Relaxed structures from a DFT study of these cases:
- a Si dangling bond (backed by two C and one N) with added S near the interface of nitrided SiO2 on 4H-SiC(11-20)
- a Si dangling bond (backed by two C and one N) near the interface of nitrided SiO2 on 4H-SiC(11-20)

They can include metastable forms and reference structures, such as a clean host or a free molecule. Learned potentials proposed many of the starting structures, and made any amorphous part.

A periodic cell (C68H3N12O60SSi107, charge -1), relaxed in r2SCAN:
251
Lattice="10.6618 0 0 0 10.0772 0 0.2082 1.0451 27.3764" pbc="T T T"
Si 2.624 0.187 0.6
C 2.732 2.138 0.569
Si 0.909 2.887 0.592
Si 9.96 5.39 0.685
Si 6.212 7.817 0.709
C 6.271 9.681 0.741
Si 7.985 0.366 0.755
Si 6.27 2.838 0.804
Si 4.596 5.279 0.791
Si 0.94 7.847 0.801
N 7.833 2.106 0.948
N 6.219 4.596 0.917
N 0.887 4.671 0.886
N 4.64 7.033 0.911
N 10.027 7.148 0.948
N 1.008 9.604 0.878
C 8.941 4.662 2.132
C 3.61 9.662 2.143
Si 0.076 0.255 2.18
Si 5.36 0.266 2.222
C 0.063 2.135 2.175
Si 3.578 2.745 2.204
Si 8.935 2.766 2.162
C 3.588 4.644 2.237
Si 1.824 5.279 2.219
Si 7.177 5.28 2.205
C 1.891 7.16 2.245
C 7.213 7.17 2.162
Si 3.656 7.757 2.213
Si 8.989 7.803 2.2
C 8.962 9.7 2.183
C 5.343 2.148 2.272
Si 2.715 0.221 3.718
Si 8.072 0.255 3.745
C 2.698 2.12 3.744
Si 0.922 2.753 3.737
Si 9.829 5.279 3.73
Si 6.305 7.8 3.737
C 6.288 9.692 3.747
C 8.072 2.155 3.762
Si 6.279 2.768 3.773
C 0.943 4.648 3.772
C 6.292 4.662 3.774
Si 4.501 5.274 3.769
C 4.526 7.177 3.777
C 9.837 7.182 3.773
Si 0.964 7.797 3.767
C 0.937 9.688 3.76
Si 0.063 0.244 5.293
Si 5.397 0.241 5.282
C 0.055 2.136 5.302
C 5.387 2.136 5.305
Si 3.604 2.752 5.28
Si 8.944 2.763 5.295
C 3.61 4.643 5.305
C 8.945 4.652 5.288
Si 1.831 5.274 5.296
Si 7.171 5.284 5.297
C 1.848 7.172 5.307
C 7.181 7.179 5.289
Si 3.626 7.799 5.296
Si 8.956 7.802 5.297
C 3.617 9.688 5.278
C 8.948 9.691 5.295
C 2.721 2.135 6.834
C 8.052 2.139 6.843
Si 0.944 2.759 6.829
Si 6.275 2.763 6.832
C 0.947 4.648 6.842
C 6.28 4.652 6.841
Si 4.502 5.278 6.832
Si 9.836 5.282 6.824
C 4.51 7.175 6.84
C 9.842 7.176 6.838
Si 0.956 7.799 6.831
Si 6.286 7.801 6.819
C 0.951 9.687 6.843
C 6.281 9.689 6.827
Si 2.726 10.319 6.821
Si 8.059 10.322 6.827
C 5.385 2.139 8.369
C 10.718 2.135 8.376
Si 3.608 2.76 8.371
Si 8.941 2.76 8.375
C 3.612 4.65 8.374
C 8.944 4.649 8.371
Si 1.835 5.28 8.369
Si 7.17 5.283 8.367
C 1.845 7.175 8.369
C 7.177 7.177 8.359
Si 3.62 7.801 8.37
Si 8.953 7.799 8.364
C 3.614 9.69 8.371
C 8.949 9.689 8.373
Si 0.063 10.319 8.379
Si 5.392 10.322 8.356
C 2.716 2.137 9.923
C 8.047 2.137 9.922
Si 0.936 2.755 9.912
Si 6.27 2.765 9.898
C 0.943 4.645 9.91
C 6.278 4.654 9.909
Si 4.503 5.283 9.903
Si 9.829 5.276 9.906
C 4.516 7.18 9.912
C 9.845 7.172 9.902
Si 0.961 7.796 9.9
Si 6.293 7.802 9.89
C 0.952 9.686 9.935
C 6.283 9.69 9.89
Si 2.728 10.318 9.914
Si 8.061 10.32 9.907
C 5.386 2.15 11.433
C 3.623 4.658 11.444
Si 1.837 5.269 11.437
Si 7.156 5.288 11.444
C 1.855 7.176 11.426
C 7.185 7.184 11.424
Si 8.971 7.801 11.432
Si 5.404 10.325 11.417
C 10.708 2.131 11.453
Si 8.924 2.748 11.47
Si 3.596 2.766 11.461
C 8.928 4.642 11.455
Si 3.636 7.801 11.451
C 3.616 9.698 11.464
C 8.946 9.693 11.452
Si 10.723 10.31 11.483
C 2.669 2.146 13.046
Si 0.894 2.724 13.018
Si 6.254 2.773 12.987
C 0.935 4.628 12.986
C 6.269 4.663 13.026
Si 4.484 5.291 13.002
Si 9.848 5.285 12.964
C 4.559 7.173 13.014
C 9.894 7.173 12.968
Si 1.001 7.79 12.981
Si 6.324 7.799 12.979
C 6.298 9.694 12.956
Si 2.71 10.338 13.011
Si 8.075 10.3 13.018
C 8.022 2.127 13.05
C 0.956 9.679 13.087
N 2.02 7.108 14.249
N 10.578 2.008 14.334
N 5.226 2.145 14.264
N 3.494 4.628 14.319
N 7.327 7.141 14.283
Si 1.883 5.373 14.42
Si 8.941 7.82 14.445
N 9.016 9.581 14.358
Si 5.351 10.459 14.371
Si 8.994 2.767 14.545
Si 3.644 2.875 14.472
C 9 4.67 14.548
Si 7.244 5.381 14.473
Si 3.599 7.82 14.475
C 3.656 9.687 14.488
Si 10.605 10.332 14.572
H 3.148 10.039 15.396
O 6.363 10.123 15.573
O 0.915 5.159 15.737
H 8.415 2.276 15.814
O 6.474 4.931 15.824
O 9.643 7.111 15.757
Si 9.973 5.498 15.922
O 4.221 7.304 15.884
O 3.14 2.517 15.998
O 0.456 9.905 16.087
O 4.158 4.673 17.122
Si 5.74 5.039 17.241
Si 6.407 10.017 17.154
Si 3.33 3.318 17.413
O 9.507 5.038 17.402
Si 4.641 7.587 17.416
O 5.155 9.106 17.604
O 7.801 9.361 17.563
Si 0.541 9.998 17.721
O 6.398 1.412 17.765
O 5.83 6.553 17.787
O 0.368 1.473 18.112
O 1.894 3.593 18.068
O 6.399 3.987 18.267
O 1.976 9.49 18.276
O 3.385 7.34 18.399
O 4.208 2.496 18.508
O 10.094 9.156 18.567
Si 5.816 2.55 18.724
Si 0.942 2.679 19.011
Si 9.856 5.045 18.983
Si 8.535 9.289 18.996
O 0.387 6.116 19.247
Si 2.752 8.511 19.319
O 10.335 3.574 19.453
O 7.864 8.023 19.741
O 8.609 5.505 19.918
O 8.272 10.591 19.93
O 4.007 9.228 20.033
O 1.826 2.148 20.242
O 6.283 2.293 20.228
O 1.773 7.931 20.468
Si 0.616 6.834 20.692
Si 8.409 6.896 20.756
Si 7.215 1.19 20.97
O 9.87 7.477 21.188
Si 4.593 9.722 21.455
O 6.178 10.103 21.452
Si 2.4 1.819 21.71
O 3.768 0.983 21.755
O 0.949 5.715 21.799
O 7.439 6.68 22.015
O 8.066 1.975 22.095
O 1.214 0.973 22.432
O 2.811 3.152 22.528
O 4.299 8.55 22.523
O 9.723 4.063 22.699
O 7.023 4.255 22.856
Si 8.317 3.282 23.043
Si 0.222 5.141 23.141
Si 6.841 5.813 23.272
O 5.297 6.292 23.55
Si 4.913 7.863 23.853
O 1.438 4.626 24.036
O 10.228 6.324 23.999
Si 1.067 10.889 24.042
Si 2.474 3.418 24.101
O 6.352 8.522 24.078
O 10.179 10.884 24.427
O 1.852 9.576 24.538
O 8.425 2.797 24.577
O 7.71 5.985 24.631
O 1.875 2.045 24.685
O 8.884 8.278 24.909
O 7.583 10.531 24.868
O 3.718 3.772 25.056
Si 9.108 6.686 25.089
O 3.96 8.212 25.123
Si 8.882 1.374 25.198
Si 7.447 8.964 25.153
Si 2.814 9.173 25.774
S 10.638 3.586 26.381
Si 4.056 3.991 26.62
O 9.447 6.324 26.612
O 6.969 8.46 26.614
O 3.376 10.484 26.619
O 9.029 1.113 26.782
O 1.878 8.366 26.817
O 5.608 3.466 26.852
O 4.128 5.621 26.856
H 5.958 11.077 27.217

A periodic cell (C68H3N12O60SSi107, charge +2, net moment 1 μB), relaxed in r2SCAN:
251
Lattice="10.6618 0 0 0 10.0772 0 0.2082 1.0451 27.3764" pbc="T T T"
C 2.671 2.119 0.548
Si 2.615 0.157 0.597
Si 0.899 2.818 0.72
Si 9.922 5.379 0.68
Si 6.202 7.789 0.728
C 6.31 9.684 0.682
Si 7.989 0.455 0.78
Si 6.208 2.862 0.811
N 0.835 4.583 0.842
Si 4.564 5.287 0.778
Si 0.924 7.829 0.777
N 6.184 4.605 0.912
N 4.616 7.038 0.91
N 9.997 7.128 0.911
N 0.982 9.597 0.863
N 7.788 2.155 0.984
C 8.911 4.667 2.131
C 3.605 9.65 2.126
C 8.955 9.693 2.139
Si 0.071 0.213 2.203
Si 5.36 0.257 2.204
C 10.669 2.098 2.194
Si 3.546 2.741 2.211
Si 8.885 2.789 2.223
C 3.56 4.634 2.222
Si 1.798 5.25 2.199
Si 7.139 5.28 2.212
C 1.857 7.134 2.223
C 7.19 7.166 2.179
Si 3.631 7.743 2.21
Si 8.964 7.783 2.189
C 5.306 2.137 2.263
Si 2.709 0.21 3.719
Si 8.046 0.247 3.744
C 2.67 2.109 3.739
Si 9.802 5.28 3.736
Si 6.28 7.792 3.747
C 6.27 9.686 3.731
C 8.037 2.147 3.775
Si 0.9 2.743 3.761
Si 6.24 2.763 3.78
C 0.913 4.635 3.751
C 6.262 4.654 3.769
Si 4.471 5.268 3.768
C 4.499 7.169 3.771
C 9.815 7.18 3.758
Si 0.944 7.777 3.764
C 0.929 9.668 3.756
Si 0.047 0.231 5.296
Si 5.378 0.235 5.28
C 5.361 2.128 5.303
C 10.691 2.124 5.299
Si 3.58 2.745 5.287
Si 8.918 2.758 5.311
C 3.586 4.634 5.297
C 8.921 4.646 5.282
Si 1.808 5.266 5.292
Si 7.143 5.278 5.299
C 1.827 7.16 5.297
C 7.159 7.172 5.286
Si 3.605 7.79 5.298
Si 8.933 7.794 5.295
C 3.599 9.679 5.271
C 8.931 9.682 5.278
C 2.7 2.127 6.831
C 8.031 2.132 6.844
Si 0.922 2.752 6.835
Si 6.251 2.757 6.836
C 0.926 4.639 6.832
C 6.259 4.645 6.835
Si 4.478 5.272 6.832
Si 9.812 5.276 6.825
C 4.489 7.167 6.835
C 9.822 7.169 6.827
Si 0.938 7.792 6.832
Si 6.267 7.796 6.823
C 0.933 9.678 6.836
C 6.263 9.682 6.817
Si 2.709 10.312 6.823
Si 8.04 10.317 6.826
C 5.367 2.133 8.365
C 10.7 2.128 8.374
Si 3.587 2.755 8.376
Si 8.919 2.754 8.382
C 3.595 4.643 8.369
C 8.928 4.642 8.367
Si 1.814 5.273 8.368
Si 7.147 5.278 8.367
C 1.828 7.166 8.361
C 7.159 7.17 8.353
Si 3.606 7.796 8.375
Si 8.937 7.795 8.366
C 3.598 9.684 8.365
C 8.933 9.682 8.362
Si 5.377 10.318 8.356
Si 10.71 10.313 8.382
C 2.702 2.131 9.922
C 8.033 2.132 9.922
Si 0.917 2.75 9.918
Si 6.251 2.761 9.902
C 0.931 4.639 9.905
C 6.266 4.648 9.904
Si 4.484 5.278 9.905
Si 9.81 5.271 9.909
C 4.501 7.173 9.91
C 9.831 7.165 9.894
Si 0.949 7.793 9.906
Si 6.281 7.8 9.896
C 0.938 9.68 9.929
C 6.269 9.685 9.883
Si 2.717 10.315 9.919
Si 8.048 10.317 9.91
C 5.375 2.146 11.43
C 3.614 4.654 11.441
Si 1.823 5.265 11.441
Si 7.14 5.282 11.446
C 1.845 7.169 11.422
C 7.174 7.177 11.42
Si 8.962 7.798 11.44
C 8.937 9.687 11.445
Si 5.394 10.323 11.421
C 10.698 2.127 11.453
Si 8.909 2.743 11.478
Si 3.58 2.763 11.468
C 8.92 4.638 11.454
Si 3.629 7.798 11.463
C 3.604 9.693 11.462
Si 10.715 10.309 11.49
C 6.29 9.69 12.949
C 2.662 2.145 13.043
Si 0.884 2.721 13.026
Si 6.244 2.771 12.992
C 0.929 4.625 12.986
C 6.263 4.66 13.017
Si 4.476 5.289 13.008
Si 9.837 5.279 12.972
C 4.551 7.171 13.018
C 9.888 7.168 12.963
Si 0.996 7.79 12.992
Si 6.318 7.799 12.987
Si 2.704 10.339 13.018
Si 8.066 10.3 13.026
C 8.015 2.125 13.051
C 0.947 9.676 13.08
N 2.018 7.106 14.245
N 10.571 2.004 14.334
N 5.218 2.14 14.261
N 3.488 4.626 14.313
N 7.326 7.138 14.276
N 9.019 9.576 14.349
Si 1.881 5.371 14.427
Si 5.346 10.456 14.377
Si 3.638 2.874 14.48
Si 7.238 5.376 14.473
Si 3.594 7.823 14.493
Si 8.935 7.816 14.458
C 3.648 9.688 14.488
Si 8.988 2.765 14.556
C 8.996 4.667 14.554
Si 10.61 10.331 14.58
H 3.149 10.041 15.401
O 6.367 10.098 15.559
O 0.914 5.155 15.736
H 8.404 2.262 15.818
O 6.447 4.923 15.797
O 9.647 7.11 15.756
Si 9.975 5.497 15.934
O 4.209 7.317 15.899
O 3.125 2.523 15.994
O 0.482 9.885 16.071
O 4.151 4.686 17.117
Si 6.422 10.011 17.146
Si 5.735 5.046 17.228
Si 3.325 3.329 17.411
O 9.521 5.048 17.416
Si 4.66 7.594 17.429
O 7.816 9.341 17.539
O 5.168 9.115 17.616
O 6.419 1.415 17.732
Si 0.575 9.978 17.71
O 5.858 6.56 17.763
O 0.394 1.453 18.088
O 1.889 3.599 18.067
O 6.408 3.992 18.236
O 2.003 9.47 18.274
O 3.433 7.337 18.441
O 4.214 2.494 18.484
O 10.125 9.131 18.541
Si 5.823 2.555 18.681
Si 0.939 2.667 18.989
Si 9.871 5.02 18.996
Si 8.57 9.282 18.961
O 0.436 6.045 19.294
Si 2.778 8.511 19.336
O 10.317 3.532 19.445
O 7.93 8.029 19.748
O 8.628 5.493 19.933
O 8.305 10.601 19.873
O 3.997 9.273 20.069
O 1.824 2.149 20.232
O 6.294 2.306 20.186
O 1.813 7.908 20.487
Si 0.686 6.788 20.715
Si 8.466 6.896 20.75
Si 7.239 1.202 20.889
O 9.936 7.415 21.223
O 6.217 10.13 21.424
Si 4.624 9.802 21.452
Si 2.415 1.841 21.682
O 3.831 1.092 21.756
O 1.065 5.695 21.862
O 8.089 1.998 22.019
O 7.498 6.722 22.026
O 1.274 0.933 22.42
O 2.694 3.186 22.554
O 4.355 8.684 22.59
O 9.698 4.123 22.652
O 7.005 4.289 22.845
Si 8.302 3.316 22.929
Si 0.225 5.148 23.13
Si 6.883 5.858 23.254
O 5.391 6.431 23.591
Si 5.01 7.995 23.883
O 10.267 6.368 23.968
Si 1.12 10.825 24.009
Si 2.391 3.385 24.124
O 1.243 4.505 24.21
O 6.422 8.746 24.161
O 10.212 10.798 24.398
O 8.426 2.747 24.455
O 1.897 9.528 24.53
O 7.757 5.993 24.626
O 1.811 2.009 24.744
O 8.944 8.278 25.009
Si 8.995 1.425 25.132
O 3.643 3.774 25.056
Si 9.155 6.678 25.066
O 4.048 8.246 25.177
Si 7.513 8.937 25.306
O 7.779 10.523 25.454
Si 2.851 9.155 25.778
S 10.283 3.423 26.496
Si 4.017 4.002 26.603
O 9.556 6.186 26.557
O 3.374 10.484 26.623
O 6.987 8.303 26.689
O 9.444 1.817 26.751
O 1.888 8.352 26.811
O 5.559 3.466 26.858
O 4.082 5.624 26.852
H 5.964 11.078 27.18

A periodic cell (C68H3N12O60SSi107, charge +2, net moment 1 μB), relaxed in r2SCAN:
251
Lattice="10.6618 0 0 0 10.0772 0 0.2082 1.0451 27.3764" pbc="T T T"
C 2.719 2.143 0.545
Si 2.632 0.17 0.586
Si 8.003 0.38 0.719
Si 0.987 2.925 0.724
Si 9.944 5.414 0.689
Si 6.196 7.818 0.705
C 6.292 9.693 0.698
Si 6.267 2.875 0.765
Si 4.586 5.301 0.766
Si 0.933 7.856 0.764
N 0.997 9.623 0.847
N 7.872 2.159 0.895
N 6.214 4.62 0.892
N 0.881 4.669 0.867
N 4.62 7.049 0.906
N 10.006 7.153 0.902
C 8.935 4.68 2.123
C 3.614 9.675 2.124
Si 0.076 0.242 2.178
Si 5.373 0.269 2.196
C 0.044 2.138 2.155
C 5.359 2.155 2.235
Si 3.592 2.764 2.202
Si 8.917 2.796 2.187
C 3.587 4.657 2.217
Si 1.832 5.303 2.22
Si 7.161 5.299 2.197
C 1.872 7.176 2.222
C 7.202 7.184 2.154
Si 3.646 7.768 2.205
Si 8.974 7.811 2.184
C 8.96 9.714 2.154
Si 2.721 0.23 3.71
Si 8.065 0.257 3.733
C 2.703 2.131 3.725
C 8.062 2.161 3.746
Si 0.932 2.771 3.745
Si 9.822 5.299 3.731
Si 6.296 7.811 3.733
C 0.938 9.7 3.743
C 6.284 9.703 3.726
Si 6.271 2.783 3.763
C 0.938 4.661 3.753
C 6.286 4.673 3.758
Si 4.496 5.29 3.763
C 4.515 7.189 3.765
C 9.829 7.198 3.751
Si 0.956 7.809 3.759
Si 0.06 0.251 5.286
Si 5.394 0.251 5.271
C 0.051 2.145 5.28
C 5.383 2.147 5.287
Si 3.603 2.766 5.279
Si 8.939 2.776 5.291
C 3.606 4.654 5.291
C 8.94 4.663 5.274
Si 1.828 5.289 5.293
Si 7.162 5.297 5.29
C 1.841 7.184 5.291
C 7.174 7.19 5.276
Si 3.62 7.811 5.292
Si 8.947 7.814 5.288
C 3.613 9.699 5.264
C 8.944 9.702 5.276
C 2.718 2.145 6.821
C 8.049 2.149 6.827
Si 0.94 2.771 6.825
Si 6.269 2.774 6.824
C 0.943 4.657 6.828
C 6.276 4.662 6.827
Si 4.495 5.29 6.828
Si 9.827 5.293 6.82
C 4.503 7.185 6.83
C 9.835 7.186 6.822
Si 0.951 7.81 6.827
Si 6.281 7.813 6.816
C 0.946 9.698 6.829
C 6.277 9.699 6.811
Si 2.724 10.329 6.815
Si 8.055 10.332 6.819
C 7.171 7.185 8.348
C 5.382 2.148 8.355
C 10.715 2.143 8.363
Si 3.602 2.771 8.369
Si 8.934 2.77 8.372
C 3.609 4.659 8.364
C 8.941 4.657 8.361
Si 1.827 5.289 8.366
Si 7.16 5.293 8.363
C 1.84 7.183 8.357
Si 3.618 7.812 8.37
Si 8.949 7.81 8.361
C 3.61 9.699 8.36
C 8.945 9.697 8.358
Si 5.39 10.332 8.351
Si 10.723 10.328 8.376
C 2.714 2.145 9.915
C 8.045 2.145 9.912
Si 0.929 2.764 9.912
Si 6.262 2.774 9.896
C 0.942 4.652 9.902
C 6.277 4.661 9.9
Si 4.495 5.291 9.903
Si 9.82 5.284 9.906
C 4.511 7.186 9.907
C 9.841 7.178 9.891
Si 0.959 7.806 9.903
Si 6.291 7.812 9.892
C 0.948 9.694 9.925
C 6.279 9.698 9.88
Si 2.728 10.327 9.915
Si 8.059 10.33 9.905
C 10.708 2.138 11.447
C 5.384 2.157 11.424
C 3.623 4.665 11.439
Si 1.831 5.276 11.44
Si 7.149 5.293 11.446
C 1.853 7.181 11.419
C 7.182 7.188 11.418
Si 8.97 7.809 11.438
C 8.945 9.698 11.441
Si 5.403 10.334 11.42
Si 3.59 2.774 11.466
Si 8.918 2.754 11.472
C 8.929 4.649 11.45
Si 3.637 7.809 11.461
C 3.612 9.704 11.46
Si 10.724 10.319 11.487
C 8.023 2.133 13.044
C 2.67 2.153 13.041
Si 0.892 2.729 13.024
Si 6.251 2.779 12.989
C 0.936 4.634 12.984
C 6.27 4.669 13.019
Si 4.482 5.298 13.008
Si 9.843 5.288 12.971
C 4.557 7.179 13.017
C 9.893 7.177 12.962
Si 1.001 7.799 12.991
Si 6.324 7.806 12.987
C 6.297 9.699 12.95
Si 2.711 10.347 13.018
Si 8.072 10.308 13.021
C 0.953 9.685 13.08
N 2.022 7.113 14.243
N 10.576 2.01 14.329
N 5.226 2.147 14.258
N 3.493 4.632 14.314
N 7.329 7.143 14.278
N 9.019 9.582 14.345
Si 1.886 5.378 14.428
Si 5.354 10.463 14.382
Si 3.645 2.88 14.482
Si 7.241 5.381 14.48
Si 3.598 7.828 14.495
Si 8.938 7.821 14.459
C 3.655 9.694 14.489
Si 8.993 2.772 14.552
C 9.001 4.673 14.551
Si 10.609 10.338 14.581
H 3.154 10.047 15.402
O 6.367 10.108 15.573
O 0.918 5.16 15.736
H 8.406 2.267 15.81
O 6.459 4.925 15.812
O 9.649 7.111 15.758
Si 9.978 5.498 15.935
O 4.205 7.31 15.9
O 3.136 2.518 15.995
O 0.452 9.887 16.079
O 4.155 4.67 17.122
Si 5.738 5.036 17.242
Si 6.407 10.004 17.161
Si 3.331 3.313 17.42
O 9.517 5.034 17.41
Si 4.646 7.585 17.434
O 5.145 9.11 17.612
O 7.79 9.319 17.566
Si 0.536 9.967 17.72
O 6.419 1.404 17.76
O 5.844 6.553 17.774
O 0.372 1.442 18.105
O 1.892 3.573 18.074
O 6.406 3.982 18.256
O 1.967 9.446 18.26
O 3.414 7.325 18.442
O 4.217 2.483 18.5
O 10.09 9.125 18.564
Si 5.825 2.544 18.711
Si 0.937 2.65 19
Si 9.858 5.008 18.994
Si 8.532 9.256 18.995
O 0.408 6.053 19.287
Si 2.746 8.5 19.328
O 10.324 3.53 19.453
O 7.886 7.994 19.768
O 8.609 5.464 19.928
O 8.26 10.56 19.926
O 3.96 9.283 20.047
O 1.819 2.119 20.243
O 6.287 2.289 20.221
O 1.776 7.909 20.484
Si 0.645 6.791 20.712
Si 8.421 6.853 20.764
Si 7.201 1.168 20.947
O 9.889 7.395 21.232
Si 4.568 9.739 21.465
O 6.152 10.108 21.464
Si 2.362 1.801 21.712
O 3.741 0.992 21.839
O 1.023 5.692 21.854
O 7.453 6.636 22.034
O 8.062 1.937 22.092
O 1.169 0.972 22.45
O 4.292 8.543 22.522
O 2.683 3.145 22.574
O 9.697 4.072 22.676
O 7 4.212 22.891
Si 8.307 3.255 23.001
Si 0.193 5.14 23.124
Si 6.828 5.779 23.271
O 5.286 6.261 23.559
Si 4.913 7.84 23.827
O 10.202 6.333 23.976
Si 1.011 10.847 24.039
Si 2.367 3.385 24.131
O 6.372 8.47 24.057
O 1.274 4.564 24.188
O 10.123 10.739 24.422
O 8.483 2.746 24.542
O 1.887 9.594 24.524
O 7.696 5.95 24.653
O 1.658 2.072 24.78
O 8.879 8.246 25.026
O 7.513 10.479 24.986
Si 8.835 1.295 25.14
O 3.63 3.731 25.064
Si 9.094 6.651 25.077
O 3.986 8.205 25.125
Si 7.408 8.892 25.182
Si 2.84 9.169 25.751
S 10.543 3.614 26.426
Si 4.054 4.007 26.589
O 9.548 6.148 26.573
O 6.918 8.381 26.631
O 3.384 10.491 26.607
O 9.113 1.271 26.744
O 5.599 3.481 26.825
O 4.112 5.629 26.837
O 1.882 8.373 26.795
H 5.968 11.085 27.179
